First-principles data

| Crystal | Space group | Theory | Result |
|---|---|---|---|
| Ca1 Ge1 H1 Ni1 | P4/nmm, #129 | r2SCAN | ρ_calc 4.67 g/cm3; energy relative to competing phases 30 meV atom⁻¹; cohesion energy 3.81 eV/atom; electronic density of states at the Fermi level N(EF) 0.32 per eV per atom |
| Cu1 La2 O6 Ti1 | P2_1/c, #14 | r²SCAN+U | ρ_calc 6.54 g/cm3; energy relative to competing phases 12 meV atom⁻¹ |